Computed values

A (11-20) slab of hexagonal VS [P-6m2] (7.8 Å thick) was studied in LDA (remark: doubtful: it includes the strain energy of another functional's geometry), where its surface energy equals 1.91 J/m².

A (11-20) slab of trigonal InGaP2 [P3m1] (4.0 Å thick) was studied in r²SCAN, where its surface energy equals 0.56 J/m².

The (100) surface of Cs2AgBiCl6 [I4/m] (15.1 Å film) was studied in PET-OMAD-S (machine-learned potential), where its surface energy equals 0.20 J/m².

Within MACE-MPA-0 (machine-learned potential), the (010) surface of Sc2AgGa2 [C2/m] (4.2 Å film) is found to have a surface energy of 1.16 J/m².

The (11-20) surface of TlCdSbBr6 [P312] (14.3 Å film) was studied in HISS (remark: doubtful: it includes the strain energy of another functional's geometry), where its surface energy equals 0.07 J/m².

Within PBEsol, a (11-20) slab of rhombohedral PdNiCu2 [R-3m] (5.2 Å thick) is found to have a surface energy of 2.04 J/m².

Within r²SCAN, a (110) slab of cubic Fr2NbBr6 [Fm-3m] (3.8 Å thick) is found to have a surface energy of 0.13 J/m².

Within r²SCAN, a (311) slab of cubic Ni2B [Fm-3m] (8.7 Å thick) is found to have a surface energy of 2.68 J/m².

A (010) slab of monoclinic Ta4CN [C2/m] (4.6 Å thick) was studied in HSE06 (remark: doubtful: it includes the strain energy of another functional's geometry), where its surface energy equals 3.37 J/m².

Within vdW-DF2, a (100) slab of tetragonal YNbSi [I4/mmm] (5.9 Å thick) (remark: doubtful: it includes the strain energy of another functional's geometry) is found to have a surface energy of 1.60 J/m².

Within MS0, the (001) surface of CsAuSe2S [C2/c] (10.6 Å film) (remark: doubtful: it includes the strain energy of another functional's geometry) is found to have a surface energy of 0.09 J/m².

A (010) slab of monoclinic Sc6Se5S [C2/m] (11.4 Å thick) was studied in r2SCAN-L (remark: doubtful: it includes the strain energy of another functional's geometry), where its surface energy equals 0.81 J/m².

The (100) surface of UFe4Sn2 [P42/mnm] (10.6 Å film) was studied in r²SCAN (remark: doubtful: it includes the strain energy of another functional's geometry), where its surface energy equals 1.97 J/m².

A (100) slab of tetragonal PtPd3Ni4 [I4/mmm] (3.8 Å thick) was studied in r2SCAN+rVV10 (remark: doubtful: it includes the strain energy of another functional's geometry), where its surface energy equals 2.25 J/m².

Within rSCAN, a (11-20) slab of trigonal K2Pb2AsSb [P3m1] (8.8 Å thick) (remark: doubtful: it includes the strain energy of another functional's geometry) is found to have a surface energy of 0.37 J/m².

Within LDA, a (100) slab of monoclinic Ba2InTe4 [P2_1/m] (7.8 Å thick) (remark: doubtful: it includes the strain energy of another functional's geometry) is found to have a surface energy of 0.41 J/m².